Simulation summary

With HISS, we obtain for V_Si near the SiO₂/4H-SiC(112̄0) interface (in 4H-SiC, 2.3 Å from interface 1, site coordinated by 4 C) (remark: one site in one model; the same calculation in HSE06 missed its lab check) a -2/-3 CTL referenced to the 4H-SiC VBM of 3.61 eV. With rev-vdW-DF2//r2SCAN+rVV10, we obtain for the reaction OH* + H2O2 → OOH* + H2O (surface group's replacement) on hydroxyl-covered β-Ga₂O₃(010) surface bearing 5.8 terminal and 5.8 bridging OH groups nm⁻² (surface supercell of 1.37 nm²) (remark: not checked against measurements) a barrier height referenced to the adsorbed state of 0.39 eV, a TS energy vs. separated reactants of -0.53 eV and a ΔE‡_rev (adsorbed products) of 0.25 eV. Calculations on N on the O site complexed with Zn on the Al site (N_O–Zn_Al) in α-Al₂O₃ (#167) (charge 0, spin 1, about C1 symmetry, nucleus: Al with 5 O at 1.84 to 1.96 Å and 1 N at 1.94 Å, 1.94 Å from the atom with the most spin) with r2SCAN on HSE06 geometries (remark: the isotropic part lacks core polarization) yield an isotropic ²⁷Al HFCC of -15.0 MHz and a b(²⁷Al) = (A∥ − A_iso)/2 of 2.03 MHz. Calculations on Co(CH₂CHCH₂)(CO)₃* ⟶ Co(CH₂CHCH₂)(CO)₂* + CO* on Co/Si-terminated CoSi(100) with a CH₂CHCH₂ areal density of 2.6 per nm² (A = 1.56 nm²) with RPBE//rev-vdW-DF2 (remark: the barrier may be too high, as the path starts above the reactants' lowest state; any barrier to entering the layer is left out) yield a transition-state energy relative to the gas-phase reactant of 1.88 eV. With r2SCAN+rVV10, we obtain for a 2-atom Co cluster on bare rutile TiO2(110) (lowest form found, unreacted with the surface) (remark: this method missed its lab check; an atom lies within the surface; the lowest form lies wholly beneath the top layer; depends on the slab's thickness) an energy gain per atom on clustering of isolated adatoms (positive if clustering is favourable) of -0.12 eV, a dissociation energy for loss of one atom as an isolated adatom of -0.23 eV and a mean adsorption energy per atom relative to free atoms (positive = exothermic) of 3.25 eV. With ωB97M-V/SMD//B3LYP-D4, we obtain for the aqueous cleavage of the Ge-Ge bond of GeH(OH)₂-GeH₃ (a cluster model of germanium) by acid hydrolysis with H₃O⁺ (explicit solvation by 3 extra waters, 1 molar etchant, direct channel, not via an adduct) (remark: this method missed its lab check; the change with temperature is unreliable; probably too high, as the hydronium must stay beside the bond; ωB97M-V's barriers for Ge and SiGe are far above those from measured etch rates) a Gibbs free energy of activation ΔG‡ at 80 °C for the greatest climb from the reactants or any previously reached minimum of 205.8 kJ mol⁻¹, a common logarithm of the transition-state theory (TST) rate per bond per second in 1 molar etchant at 80 °C of -17.6, a Gibbs free energy of activation ΔG‡ at 160 °C for the greatest climb from the reactants or any previously reached minimum of 223.9 kJ mol⁻¹ and a common logarithm of the transition-state theory (TST) rate per bond per second in 1 molar etchant at 160 °C of -14.0. With r2SCAN+rVV10, we obtain for a gain peak (mostly the C-H stretch of CH bonded to two C and Ru) in the infrared difference spectrum (after less before, reacting groups only, field normal to the surface, 20 cm-1 line width) of the step RuCp2 → Ru(C5H5)* + C5H5* on pristine W(110) slab (simulation cell of 1.1 nm²) (remark: such values missed their lab check in r2SCAN+rVV10; the product may have lower forms) a harmonic vibrational wavenumber ν̃ of 3237 cm^-1. Calculations on SiH₂I₂* → SiHI₂* + H* on Si-terminated C54-TiSi₂(111) with preadsorbed CH₃CH(CH₃)O at 4.4 nm⁻² (A = 1.36 nm²) with optB88-vdW//rev-vdW-DF2 (remark: not checked against measurements; the surface itself rearranges; the layer rearranges into a lower form than its reference; an adsorbed state may be short-lived; the layer rearranges into a higher form than its reference, and a lower one may exist; the layer has a lower arrangement that the search missed; the search may have missed a lower arrangement of the layer) yield an energy of reaction with all species adsorbed separately of 0.68 eV. Calculations on outward hopping of P atoms at the CoSi₂(110) surface with Co/Si termination (absorbed P (up to 2.15 Å deep) to adsorbed, each in its lowest-energy site, 1.2 atoms/nm²) with r2SCAN+rVV10 on rescaled rev-vdW-DF2 geometries (remark: not checked against measurements; the saddle leads to a state with a displaced host atom; not the effective barrier, as the route passes a lower minimum that would trap the atom) yield a saddle-point energy relative to the initial site, ZPE not included of 0.13 eV. Calculations on the surface step BH₂OC(CH₃)(CHC(CH₃)(O))* → BHOC(CH₃)(CHC(CH₃)(O))* + H* on the Ir(111) surface with harmonic transition-state theory on rev-vdW-DF2 (remark: this method missed its lab check on barriers; a lower, chelated state may have been missed; the barrier may be far too high, as the path may not begin at the reactant's lowest pose; an earlier saddle may be higher) yield a log10 of the forward rate coefficient in s⁻¹ at 200 °C of 9.6, a log10 of the forward rate coefficient in s⁻¹ at 300 °C of 10.2 and a log10 of the forward rate coefficient in s⁻¹ at 400 °C of 10.6. Calculations on an Al atom (bonded to 5 O at 1.84 to 2.15 Å and 1 N at 2.00 Å; 1.9 Å into the amorphous Al2O3 from the electrode's outer plane) in a stack of amorphous Al₂O₃ layer between (001)-oriented TaN electrodes with r2SCAN ΔSCF (remark: atoms' shifts narrowly missed their lab check; one small model of the interface; the stack has a lower, rebuilt form; the oxide's binding energies are probably too high) yield an Al 2p BE (vs. EF, calibrated to one measured line) of 75.26 eV. With r²SCAN, we obtain for vacancy-mediated migration of Ga in Ti₂AlN (#194) (substituting for Al, as a complex with a vacant Al site) a net atomic charge of Ga from Bader analysis, lowest-energy state of -1.26 e, a local magnetic moment on Ga in the most stable configuration of 0.01 Bohr magnetons, a relaxation volume in the lowest-energy state of -0.8 Å3, a closest Ga-Ti contact in the lowest-energy structure of 2.78 Å and a closest Ga-Al contact in the lowest-energy structure of 2.95 Å.